Calculated properties

Q: What does a collision-limit estimate on PBE0-D3(BJ) give for the gas-phase reaction [AlMe2(OEt)]2 → 2 AlMe2(OEt) (remark: not checked against measurements)?
A: The common logarithm of an upper bound on the high-pressure-limit rate constant in s⁻¹ at 200 °C is -5.9, the common logarithm of an upper bound on the high-pressure-limit rate constant in s⁻¹ at 300 °C is -1.2 and the common logarithm of an upper bound on the high-pressure-limit rate constant in s⁻¹ at 400 °C is 2.0.